Task: estimate the EAM (force field) result for rhombohedral Pd4AgCuAl2 (space group R-3m, No. 166).
Answer: elastic constant C11 153.2 GPa, elastic constant C12 97.14 GPa, elastic constant C13 71.56 GPa, elastic constant C33 181.2 GPa and elastic constant C44 0.76 GPa

Q: What does SevenNet-0 (machine-learned potential) give for trigonal La2Sc3LuO9 (space group P3m1, No. 156)?
A: The elastic constant C11 is 170.1 GPa, the elastic constant C12 is 176.4 GPa, the elastic constant C13 is 100.3 GPa, the elastic constant C33 is 158.3 GPa and the elastic constant C44 is 62.85 GPa.

Q: What does r2SCAN give for tetragonal ordered Mg0.25Zn0.75Co (space group P4/mmm, No. 123) (remark: doubtful: the cell is unstable against strain in DFT)?
A: The elastic constant C11 is 119.3 GPa, the elastic constant C12 is 194.1 GPa, the elastic constant C13 is 78.08 GPa, the elastic constant C33 is 180.4 GPa and the elastic constant C44 is 77.88 GPa.

Q: What does SevenNet-l3i5+D3(BJ) (machine-learned potential) give for rhombohedral La2CF2 (space group R-3m, No. 166)?
A: The elastic constant C11 is 150.5 GPa, the elastic constant C12 is 58.83 GPa, the elastic constant C13 is 19.89 GPa, the elastic constant C33 is 66.29 GPa and the elastic constant C44 is -2.07 GPa.

Q: What does r2SCAN give for PbTe (space group P63/mmc) (started as wurtzite)?
A: The elastic constant C11 is 42.26 GPa, the elastic constant C12 is 45.79 GPa, the elastic constant C13 is 6.60 GPa, the elastic constant C33 is 87.89 GPa, the elastic constant C44 is 9.45 GPa and the energy relative to the NiAs type structure is 84.57 meV/atom.

Q: What does LDA give for Rb3VTe4 (space group I-43m)?
A: The elastic constant C11 is 32.94 GPa, the elastic constant C12 is 7.54 GPa and the elastic constant C44 is -3.79 GPa.

Q: What does r2SCAN give for PuSn (space group Fm-3m) (remark: not the ground state; doubtful)?
A: The elastic constant C11 is 121.5 GPa, the elastic constant C12 is 6.07 GPa and the elastic constant C44 is -6.87 GPa.

Q: What does SevenNet-0 (machine-learned potential) give for rhombohedral Ni3PO7 (space group R3m, No. 160) (remark: not the ground state; doubtful: it relaxed to a cell whose proportions differ from the given one's by over 8%)?
A: The elastic constant C11 is -31.80 GPa, the elastic constant C12 is 145.2 GPa, the elastic constant C13 is 58.50 GPa, the elastic constant C33 is 137.2 GPa and the elastic constant C44 is -11.03 GPa.

Task: estimate the PET-OMat-S (machine-learned potential) result for tetragonal Lu2Cu2S5 (space group P4_2/m, No. 84).
Answer: elastic constant C11 96.75 GPa, elastic constant C12 65.37 GPa, elastic constant C13 40.65 GPa, elastic constant C33 170.2 GPa and elastic constant C44 -70.83 GPa

Q: What does PBEsol give for FeIrPtGa (space group F-43m) (remark: doubtful: the cell is unstable against strain in DFT)?
A: The elastic constant C11 is 136.5 GPa, the elastic constant C12 is 273.6 GPa and the elastic constant C44 is 71.22 GPa.

Q: What does PET-OMat-S (machine-learned potential) give for CaCu2GeSe4 (space group I-4)?
A: The elastic constant C11 is 60.70 GPa, the elastic constant C12 is 44.26 GPa, the elastic constant C13 is 43.20 GPa, the elastic constant C33 is 65.44 GPa and the elastic constant C44 is -3.68 GPa.

Q: What does r2SCAN give for hexagonal HfTa6P4 (space group P-6m2, No. 187) (remark: doubtful: the cell is unstable against strain in DFT)?
A: The elastic constant C11 is -70.31 GPa, the elastic constant C12 is 605.3 GPa, the elastic constant C13 is 146.7 GPa, the elastic constant C33 is 312.5 GPa and the elastic constant C44 is 98.90 GPa.

Task: estimate the PET-OMat-S (machine-learned potential) result for Ba2GaAl (space group R3m).
Answer: elastic constant C11 44.38 GPa, elastic constant C12 7.54 GPa, elastic constant C13 -0.66 GPa, elastic constant C33 -0.45 GPa and elastic constant C44 0.06 GPa

Task: estimate the SevenNet-0 (machine-learned potential) result for rhombohedral Zr6CAs (space group R-3, No. 148).
Answer: elastic constant C11 92.71 GPa, elastic constant C12 85.45 GPa, elastic constant C13 64.56 GPa, elastic constant C33 103.7 GPa and elastic constant C44 -5.88 GPa

Task: estimate the MACE-MPA-0 (machine-learned potential) result for La2PdZnO6 (space group R-3).
Answer: elastic constant C11 179.3 GPa, elastic constant C12 174.4 GPa, elastic constant C13 100.4 GPa, elastic constant C33 197.8 GPa and elastic constant C44 40.78 GPa

Task: estimate the PBEsol result for trigonal Nb2Co4Pt3 (space group P-3m1, No. 164) (remark: doubtful: the cell is unstable against strain in DFT).
Answer: elastic constant C11 343.6 GPa, elastic constant C12 235.8 GPa, elastic constant C13 142.1 GPa, elastic constant C33 434.0 GPa and elastic constant C44 19.61 GPa

Task: estimate the MACE-MPA-0 (machine-learned potential) result for CaLa2Nb2O9 (space group I4/mmm).
Answer: elastic constant C11 292.7 GPa, elastic constant C12 55.24 GPa, elastic constant C13 64.30 GPa, elastic constant C33 122.8 GPa and elastic constant C44 -111.0 GPa

Task: estimate the SevenNet-0 (machine-learned potential) result for rhombohedral Mg3SnZn3O7 (space group R3m, No. 160).
Answer: elastic constant C11 103.3 GPa, elastic constant C12 133.8 GPa, elastic constant C13 59.60 GPa, elastic constant C33 186.0 GPa and elastic constant C44 -89.06 GPa

Q: What does PBEsol give for tetragonal Ti8N (space group P4_2/mnm, No. 136) (remark: doubtful: the cell is unstable against strain in DFT)?
A: The elastic constant C11 is -78.54 GPa, the elastic constant C12 is 373.6 GPa, the elastic constant C13 is 83.37 GPa, the elastic constant C33 is 215.5 GPa and the elastic constant C44 is 33.39 GPa.

Task: estimate the PBEsol result for tetragonal ordered Hf0.75Ti0.25O2 (space group I-42m, No. 121) (remark: doubtful: the cell is unstable against strain in DFT).
Answer: elastic constant C11 407.9 GPa, elastic constant C12 179.5 GPa, elastic constant C13 100.2 GPa, elastic constant C33 326.8 GPa and elastic constant C44 9.58 GPa

Q: What does HSE12s give for MnNiTe2O8 (space group P-3m1) (remark: doubtful: the cell is unstable against strain in DFT)?
A: The elastic constant C11 is 143.6 GPa, the elastic constant C12 is 200.9 GPa, the elastic constant C13 is 59.75 GPa, the elastic constant C33 is 225.8 GPa and the elastic constant C44 is 23.70 GPa.

Task: estimate the EAM (force field) result for trigonal NiAgCu2Al6 (space group P3m1, No. 156).
Answer: elastic constant C11 81.67 GPa, elastic constant C12 95.25 GPa, elastic constant C13 62.97 GPa, elastic constant C33 118.0 GPa and elastic constant C44 8.28 GPa

Q: What does MACE-MPA-0 (machine-learned potential) give for cubic Cu6NAsBi2 (space group Fm-3m, No. 225)?
A: The elastic constant C11 is 126.8 GPa, the elastic constant C12 is 54.89 GPa and the elastic constant C44 is -9.71 GPa.

Q: What does PET-OMat-S (machine-learned potential) give for cubic Ir2VAl (space group Fm-3m, No. 225)?
A: The elastic constant C11 is 48.59 GPa, the elastic constant C12 is 317.9 GPa and the elastic constant C44 is 108.5 GPa.